{"compound": "a shorted capacitor of polar (Pca21) Hf0.5Zr0.5O2 (001) between Mo(110) electrodes", "system": "8 cation planes thick, ordered alloy, bcc Mo strained to fit the film, abrupt single-domain model, polarization counted from cubic fluorite, with 1/2 O added and 1/2 H added for each outermost cation at its top interface, polarized toward the top interface, at the interface that the polarization points toward", "method": "r²SCAN+rVV10", "remark": "not checked against measurements", "areal density of contacts from the film's H to the electrode's Mo [per nm²]": 5.0, "shortest length of contacts from the film's H to the electrode's Mo [Å]": 1.80, "mean length of contacts from the film's H to the electrode's Mo [Å]": 1.88, "areal density of contacts from the film's O to the electrode's Mo [per nm²]": 21.5, "shortest length of contacts from the film's O to the electrode's Mo [Å]": 2.09, "mean length of contacts from the film's O to the electrode's Mo [Å]": 2.22}